Calculated properties

Calculations on LiMoO2 (Fd-3m) with r2SCAN+U yield a V/N of 10 Å³ per atom.